DFT results

Compound; Space group; expt.; Functional; Strong-absorption edge at α = 10 × 10⁴ cm⁻¹ [eV]; Reflectivity at 589 nm [%]; Refractive index at 589 nm; Extinction coefficient at 589 nm; Refractive index at 193 nm; Extinction coefficient at 193 nm
orthorhombic Mg4N2HF; #74; -; mBJ; 4.851; 9.064; 1.861; 0.000; 2.138; 0.760
monoclinic BeMgGe2P4; #5; -; GW (G0W0 from r2SCAN); 2.919; 28.12; 3.258; 0.002; 2.062; 2.819
NaMg2InSe4; Ama2; -; DFT-PBEsol; 2.662; 20.86; 2.659; 0.230; 1.948; 1.632
ScTaO4; P2/m; -; HISS+SOC; 6.416; 10.93; 1.988; 0.000; 2.760; 0.151
Sb4SiSe8; F-43m; -; MN15-L; 1.800; 37.72; 4.093; 0.591; 1.246; 1.727
orthorhombic SnGa2MgN4; #25; -; DFT-r2SCAN; 2.993; 19.32; 2.539; 0.252; 2.518; 1.199
orthorhombic GaYMgS4; #74; -; vdW-DF2; 2.780; 23.64; 2.889; 0.096; 2.436; 1.760
triclinic Sc2Bi5YO12; #1; -; DFT-HSE06; 4.082; 16.13; 2.342; 0.000; 2.526; 1.502
Sr3Al3Si2NbO14; P321; -; DFT-HSE06; 5.684; 7.399; 1.747; 0.000; 1.907; 0.394
orthorhombic InBiO3; #33; -; DFT-HSE06; 4.330; 15.76; 2.317; 0.000; 2.250; 1.486
monoclinic Ga2Ag2SSe3; #5; -; mBJ; 2.911; 21.95; 2.756; 0.123; 2.397; 1.548
trigonal Na15RbCs2As6; #157; -; M11; 4.755; 11.14; 2.002; 0.000; 2.642; 1.238
Tl3WO3F3; R3; -; SCAN+rVV10; 3.906; 14.04; 2.199; 0.000; 2.054; 1.199
orthorhombic SrH2F4; #70; -; DFT-r2SCAN; 9.312; 2.707; 1.394; 0.000; 1.464; 0.000
trigonal Yb2O2S; #164; -; M11; 10.11; 9.189; 1.870; 0.000; 2.031; 0.000
monoclinic AlB3N2P2; #8; -; HSE06+D3; 3.237; 19.44; 2.577; 0.000; 2.609; 1.184
monoclinic Be2Si2NAs3; #5; -; r2SCAN+D3(BJ); 2.544; 32.38; 3.638; 0.100; 1.938; 2.701
monoclinic CuLi5O4; #12; -; DFT-HSE06; 3.220; 11.38; 2.018; 0.000; 1.258; 0.560
tetragonal AgLi2PSe4; #121; -; rMGGAC; 2.777; 18.70; 2.523; 0.000; 2.083; 0.735
cubic TiZrCu6Li2Te8; #216; -; DFT-PBEsol; 1.719; 41.03; 4.021; 1.436; 1.904; 1.968
orthorhombic TiLi2K2Se4; #21; -; DFT-HSE06; 3.476; 14.28; 2.215; 0.000; 2.179; 1.139
ZrO2; Pnma; ZrO2 (phase not stated): refractive index = 2.05 (at 525 nm, approximate, for 500-550 nm); mBJ; 5.621; 10.89; 1.985; 0.000; 2.557; 1.011
tetragonal SnGeC5Si; #82; -; DFT-HSE06; 4.230; 22.41; 2.797; 0.018; 3.565; 1.448
orthorhombic BiLaO2IBr; #44; -; HSE06+D3; 4.174; 15.59; 2.305; 0.000; 2.354; 1.321
monoclinic SnSe; #11; SnSe (Pnma): refractive index = 3.595 (extrapolated to infinite wavelength); rev-vdW-DF2; 0.980; 57.89; 4.593; 3.514; 0.946; 1.662
rhombohedral TiZrHfS3Se3; #146; -; TASK; 1.591; 37.11; 3.814; 1.041; 1.980; 1.542
LaBiO2I2; P4mm; -; rev-vdW-DF2; 2.959; 26.19; 3.074; 0.247; 1.688; 1.486
CsRb2Au3As2; C2/m; -; DFT-HSE06; 2.327; 32.50; 3.631; 0.270; 1.272; 1.311
orthorhombic In12Os3Fe; #38; -; DFT-HSE06; 1.459; 43.50; 4.534; 1.215; 1.163; 2.840
orthorhombic ZnBa2AsSb; #36; -; DFT-HSE06; 1.604; 38.68; 4.132; 0.785; 1.276; 1.973
orthorhombic Ag4LiNaK2I8; #16; -; DFT-HSE06; 3.942; 11.64; 2.036; 0.000; 2.162; 0.898
K3AgH4; Imm2; -; DFT-r2SCAN; 3.220; 12.10; 2.067; 0.000; 1.356; 0.950